First-principles data

At the transition-state theory on ωB97M-V//r²SCAN+rVV10 level, the reaction Ru(tmm)(CO)3 → Ru(tmm)(CO)2* + CO (Ru(tmm)(CO)3 = tricarbonyl(trimethylenemethane)ruthenium) at a full inhibitor layer of (dimethylamino)dimethyl(octyl)silane (bound by SiMe2(nOct)(NMe2) + H* → SiC10H23* + C2H7N; 0.7 per nm²) on methylated amorphous SiO2 (a model of SiOCH), with 2.8 Si-CH3 and 1.4 OH per nm² (1.45 nm² cell, gas at 10 Pa) (remark: not checked against measurements; one patch of a glass that a learned potential made; the slab may have a lower form; with estimated vibrations) shows a Arrhenius activation energy of the reaction from the adsorbed state (250 °C) of 1.71 eV, a log10 of the rate constant of the reaction from the adsorbed state in s⁻¹ (250 °C) of -3.4, a log10 of the reverse rate constant in s⁻¹ (250 °C) of 9.0, a Arrhenius activation energy of desorption of the gaseous product (250 °C) of 0.20 eV, a log10 of the rate constant of desorption of the gaseous product in s⁻¹ (250 °C) of 12.1 and a log10 of the reaction probability per collision (250 °C) of -16.4.
At the transition-state theory on HSE06-D3(BJ)//r²SCAN+rVV10 level, the reaction N-H* + HfCl4 → N-HfCl3* + HCl at a full inhibitor layer of pivalic acid (bound by tBuCOOH + NH2* → C5H9O2* + NH3; 3.4 per nm²), less one molecule per cell, on amorphous Si3N4 with 4.3 NH2 and 4.3 NH per nm² (1.16 nm² cell, gas at 10 Pa) (remark: not checked against measurements; from a constrained structure, not a true saddle; its edge-sharing tetrahedra may be unusually reactive; one patch of a glass that a learned potential made; the slab has a lower form; the true top may be higher; with estimated vibrations) shows a Arrhenius activation energy of the reaction from the adsorbed state (250 °C) of 1.77 eV, a log10 of the rate constant of the reaction from the adsorbed state in s⁻¹ (250 °C) of -4.0 and a log10 of the reaction probability per collision (250 °C) of -8.6.